LDA on rescaled PBEsol geometries predicts that a (112)-oriented surface of NiSi₂ (CaF2 type, unreconstructed, vicinal of (111), intact Si-Ni-Si terrace layer, 2nd lowest-energy edge (PBEsol, midpoint μ), min. CN = 5 at Si, ΔN_Si = +1 per period vs. bulk + terraces) (remark: not checked against measurements) has an electron work function of 4.8 eV.